DFT results

## HfO2 in Pca21, Ti on Hf's site next to Zr on Hf's site, charge -2, spin 1, about C1 symmetry, nucleus: Ti with 7 O at 2.15 to 2.40 Å, part of the defect and with the most spin
r2SCAN on HSE06 geometries results
remark: the electron may be partly the host's own
integrated spin magnetization in the atom's Voronoi volume: 1.570 electrons

## 4H-SiC in #186, Se$_\text{C}$ defect, 4H polytype, charge +1, spin 1/2, on the hexagonal site of C, about Cs symmetry, nucleus: Si with 4 C at 1.87 to 1.90 Å, 3.14 Å from the atom with the most spin, mean of 2 alike
PBEsol on HSE06 geometries results
integrated spin magnetization in the atom's Voronoi volume: 0.015 electrons